At the r²SCAN+rVV10 with HSE06 band edges level, Pnnm PtGe2(110) on Imma NiFe2O4(100) [spinel (110)] (remark: this method failed a lab check: a barrier's change between two metals on one substrate) shows a Schottky barrier to the conduction band of 0.79 eV and a Schottky barrier to the valence band of 1.72 eV.

At the r²SCAN with HSE06 band edges level, Y$_{2}$C deposited on F-terminated diamond(111) (remark: this method failed its lab check) shows a Schottky barrier to the conduction band of 1.36 eV and a Schottky barrier to the valence band of 3.93 eV.

At the r²SCAN+rVV10 level, Re(0001) in contact with TiC(001) shows a work of interfacial separation per unit area of 3.80 J/m2, a work of adhesion (capped at twice the metal surface energy) of 3.80 J/m2, a wetting angle θ of 79 ° and an interfacial spacing d of 1.64 angstrom.

At the DFT (r2SCAN) level, Be deposited on InP(110) shows an interface energy of 1.63 J/m2.

At the a dielectric-dependent hybrid+SOC level, β-AlGaO3/β-Ga2O3 on β-Al0.25Ga1.75O3(010) (remark: this method failed a lab check: barrier for holes) shows a valence band offset ΔE$_{v}$ (positive if lower in the second layer) of -0.008 eV.

At the r²SCAN+rVV10 with HSE06 band edges level, the chalcopyrite CuAlTe$_{2}$(110)/cubic CdSe(110) heterojunction shows a valence band offset ΔE$_{v}$ (positive if lower in the substrate) of 0.88 eV.

According to r²SCAN with hybrid band edges, amorphous Nb$_{0.8}$Si$_{0.2}$O$_{1.75}$N$_{0.44}$ deposited on 4H-SiC (remark: a learned potential made the glass; this method failed a lab check: barrier for electrons) has a conduction band offset (insulator minus the semiconductor) of -0.286 eV.

At the r²SCAN+rVV10 with HSE06 band edges level, C2/c Nb2O5(100) on R-3c AlF3(0001) shows a valence band offset ΔE$_{v}$ (positive if lower in the substrate) of 3.82 eV and a conduction band offset ΔE$_{c}$ (positive if lower in the substrate) of -2.82 eV.

At the r²SCAN+rVV10 level, cubic PbS(100) with an α-V$_{3}$S(110) overlayer (remark: this method failed a lab check: work of separation) shows an interface separation energy of 1.73 J/m2.

According to r²SCAN+rVV10, Ni(001) on MoN(10−11) (δ-MoN structure) has a work of interfacial separation per unit area of 3.82 J/m2, a work of adhesion (capped at twice the metal surface energy) of 3.82 J/m2, a wetting angle θ of 72 ° and an interfacial spacing d of 1.64 angstrom.

According to r²SCAN+rVV10 with HSE06 band edges, the SiC(100) [F-43m]/orthorhombic Sr$_{3}$GeO(010) heterojunction has a valence band offset ΔE$_{v}$ (positive if lower in the substrate) of -1.27 eV and a conduction band offset ΔE$_{c}$ (positive if lower in the substrate) of 0.29 eV.

At the r²SCAN+rVV10 level, tetragonal Ga$_{2}$AsP(100) [zincblende (110)] with a cubic ZrRu(110) overlayer shows a minimum atom–atom distance between film and substrate of 2.43 angstrom and an interface dipole (ID) of -0.12 eV.

According to r²SCAN with HSE06 band edges, a crystalline NbN gate electrode on amorphous Al$_{2}$O$_{3}$, with 2 interfacial O atoms per nm² (remark: a learned potential made the glass; doubtful) has a Schottky barrier to the valence band of 3.666 eV.

According to r²SCAN+rVV10 with HSE06 band edges, hexagonal TiB$_{2}$(0001) deposited on orthorhombic SrCO$_{3}$(001) (remark: this method failed a lab check: a barrier's change between two metals on one substrate) has a Schottky barrier to the conduction band of 1.09 eV and a Schottky barrier to the valence band of 5.31 eV.

At the r²SCAN+rVV10 with HSE06 band edges level, P-421c Pd4S(001) on Pbca HfO2(010) (remark: this method failed a lab check: a barrier's change between two metals on one substrate) shows a Schottky barrier to the conduction band of 2.14 eV and a Schottky barrier to the valence band of 3.87 eV.

At the r²SCAN+rVV10 level, tetragonal Ba$_{4}$Sb$_{2}$O(001) with a bcc W(111) overlayer (remark: this method failed a lab check: work of separation) shows an interface separation energy of 1.40 J/m2.

According to r²SCAN with HSE06 band edges, WSi$_{2}$ deposited on Si(110), with Al segregated at the interface (remark: this method failed its lab check) has a Schottky barrier to the conduction band of 0.58 eV and a Schottky barrier to the valence band of 0.54 eV.

According to r²SCAN+rVV10, rhombohedral Sb$_{2}$Te$_{3}$(0001) with a hexagonal MoC(10-11) overlayer (remark: this method failed a lab check: work of separation) has an interface separation energy of 1.25 J/m2.

At the r²SCAN+rVV10 level, P-4m2 AlInAs2(001) [zincblende (100)] on Fm-3m NiO(100) shows an interface separation energy of 1.00 J/m2, a minimum atom–atom distance between film and substrate of 2.22 angstrom and an interface dipole (ID) of 0.34 eV.

At the r²SCAN+rVV10 level, Au(001) in contact with YF$_{3}$(001) (remark: this method failed a lab check: a work of adhesion's change between two substrates) shows a work of interfacial separation per unit area of 0.57 J/m2, a work of adhesion (capped at twice the metal surface energy) of 0.57 J/m2 and a wetting angle θ of 126 °.

According to r²SCAN+rVV10, cubic CuI(100) with a cubic CdS(100) overlayer, lattice match 2 has an interface separation work (W$_{sep}$) of 1.42 J/m2, a d$_{min}$ across the interface of 2.22 angstrom and an interfacial dipole step Δ$_{dip}$ of 0.19 eV.

At the DFT (r2SCAN) level, NbAl3 on diamond(111) shows an interface energy of 3.35 J/m2.

At the r²SCAN+rVV10 level, tetragonal SrWO$_{4}$(001) with a cubic MgAu(111) overlayer shows a minimum atom–atom distance between film and substrate of 1.96 angstrom and an interface dipole (ID) of 0.22 eV.

At the dielectric-dependent PBE0 level, amorphous Al$_{0.6}$Hf$_{0.4}$O$_{1.7}$ deposited on InGaAs$_{2}$ (remark: a learned potential made the glass; this method failed its lab check) shows a computed insulator bandgap E$_{g}$ of 6.811 eV.